{"formula": "NbIr8", "sg": "I4/mmm", "case": "neutral Ir vacancy (next to 10 Ir and 2 Nb), 27-atom cell, Nb-rich", "xc": "DFT (PBEsol)", "E_f [eV]": 2.24}
{"formula": "Ca2Cu3ZnGa4", "sg": "P-4m2", "case": "neutral gallium-on-copper antisite (5-fold site), relative to the pure elements, supercell of 30 atoms", "xc": "r²SCAN+D3(BJ)-ATM+SOC", "E_f [eV]": -0.31}
{"formula": "Ru6Al5P", "sg": "Immm", "case": "neutral missing aluminum atom (site 1 of 3), relative to the pure elements, supercell of 24 atoms", "xc": "DFT (r2SCAN)", "E_f [eV]": 3.65}
{"formula": "ZrTiCSe", "sg": "P63mc", "case": "neutral titanium interstitial, relative to the pure elements, supercell of 32 atoms", "xc": "hybrid DFT (HSE06)", "remark": "doubtful: it includes the strain energy of another functional's geometry", "E_f [eV]": 4.15}
{"formula": "MgPb2SnSe4", "sg": "P-1", "case": "neutral Se vacancy (next to 2 Mg, 3 Pb and 1 Sn), 32-atom cell, from the pure elements", "xc": "PET-OMat-S (machine-learned potential)", "E_f [eV]": 2.25}
{"formula": "W5MoAl2", "sg": "P-4m2", "case": "neutral missing molybdenum atom, relative to the pure elements, supercell of 32 atoms", "xc": "hybrid DFT (HSE06)", "remark": "doubtful: it includes the strain energy of another functional's geometry", "E_f [eV]": 4.10}
{"formula": "In6AlP6As", "sg": "R3m", "case": "neutral missing phosphorus atom (site 2 of 6), relative to the pure elements, supercell of 42 atoms", "xc": "r²SCAN+D3(BJ)", "remark": "doubtful: it includes the strain energy of another functional's geometry", "E_f [eV]": 2.90}
{"formula": "Rh2Pt3", "sg": "I4/mmm", "case": "neutral missing platinum atom (next to 4 Pt and 8 Rh), rhodium-rich, 45 atoms/cell", "xc": "DFT (r2SCAN)", "E_f [eV]": 1.14}